DFT results

Calculations on an O atom (bonded to 1 In, 1 Ga and 1 Zn at 1.83 to 2.07 Å) in underdense amorphous InGaZnO4 of density 5.53 g/cm³ (defect-free, melt-quenched sample 6) with r2SCAN meta-GGA (remark: such values missed their lab check; a learned potential made the glass) yield a ¹⁷O quadrupole coupling C_Q (eQV_zz/h) of 5.16 MHz and an asymmetry ηQ of the quadrupole coupling tensor of 0.38.